O4Rb2U (space group Cmmm, No. 65); r2SCAN (remark: doubtful); electron effective mass 7.50 m₀
C18H10Cl2O2S2 (space group P-1), +1.5% uniaxial strain along [100], other dimensions held; r2SCAN; electron effective mass 5.54 m₀
Ti2PdS6 (space group P-1); r²SCAN+D3(BJ) (remark: doubtful); electron effective mass 0.39 m₀
Cd6S2SeTe3 (space group P3m1); r2SCAN; electron effective mass 0.11 m₀
CdAl2O4 (space group P21/m), -1% biaxial strain in the (001) plane; r2SCAN; electron effective mass 0.39 m₀
C6H6O4 (space group P21, No. 4), pressurized to 2 GPa; rVV10; electron effective mass 2.03 m₀
ClMg2N (space group R-3m, No. 166); PBEsol; electron effective mass 0.24 m₀
C2H7NS (space group Cc, No. 9), pressurized to 1.5 GPa; r²SCAN+D3(BJ); electron effective mass 1.31 m₀
PbS6Sr5 (space group P-31m, No. 162); WC; electron effective mass 1.08 m₀
AlLaSeTe (space group Pm, No. 6); PBEsol (remark: doubtful: the gap is so narrow that the bands may be inverted); electron effective mass 0.38 m₀
CsF6LuZn (space group P312, No. 149); PBEsol+U; electron effective mass 0.56 m₀
Bi2Ge3Te6 (space group R-3m, No. 166); r²SCAN+rVV10; electron effective mass 0.11 m₀
SeSn (space group P21/m, No. 11); r²SCAN+rVV10; electron effective mass 0.19 m₀
Al5GaP5As (space group Pmm2), +6.75% shear strain between [001] and [010]; PBEsol; electron effective mass 0.32 m₀
CsRbBr2Cl4 (space group R-3m); PBEsol; electron effective mass 0.95 m₀
CoGaLuO4 (space group Cm, No. 8); HSE06; electron effective mass 0.38 m₀
C3H9ClSi (space group P21/m, No. 11), pressurized to 8 GPa; HSE06+D3; electron effective mass 1.07 m₀
PbS5Sr4 (space group I4/mmm, No. 139); LDA; electron effective mass 0.20 m₀
Li7NbO6 (space group R3, No. 146), biaxially strained by +2% in the (11-20) plane, cell otherwise fixed; PBEsol (remark: doubtful); electron effective mass 2.58 m₀
Cd3Hg5O8 (space group P1), at 8 GPa; rev-vdW-DF2; electron effective mass 2.50 m₀
Cd2HgSe4Zn (space group Ima2, No. 46); r2SCAN; electron effective mass 0.06 m₀
HgN3NaO6 (space group R3, No. 146); PBEsol (remark: doubtful: two programs disagree under PBEsol); electron effective mass 0.36 m₀
BiF6NS2 (space group Cmmm, No. 65); LDA (remark: doubtful: it relaxed to a cell whose proportions differ from the given one's by over 8%); electron effective mass 1.21 m₀
Mo3S4Se2 (space group Cm, No. 8), -1.5% biaxial strain parallel to (001); GFN1-xTB (tight binding) (remark: doubtful: it relaxed to a cell whose proportions differ from the given one's by over 8%); electron effective mass 0.94 m₀
LiNa2AgO2 (space group I4/mmm); MS0; electron effective mass 0.91 m₀
ordered Mg0.5Zn0.5Se (space group R3m, No. 160), +0.8% biaxial strain parallel to (10-10); r2SCAN; electron effective mass 0.16 m₀
ordered Zr0.25Ti0.75S2 (space group R-3m, No. 166); HSE06+D3(BJ); electron effective mass 0.43 m₀
Li2HgGeS2Se2 (space group Fmm2), -1% biaxial strain in the (001) plane; PBEsol; electron effective mass 0.17 m₀
CdO4Pb2Zn (space group Imm2, No. 44), pressurized to 5 GPa; LDA; electron effective mass 0.57 m₀
ordered Zr0.75Ti0.25S2 (space group P-43m, No. 215); LDA; electron effective mass 0.50 m₀
MgIn2CdCl6 (space group R3); HLE16; electron effective mass 0.60 m₀
CuO6V2 (space group P-1, No. 2), +1% uniaxial strain parallel to [001]; HISS; electron effective mass 2.35 m₀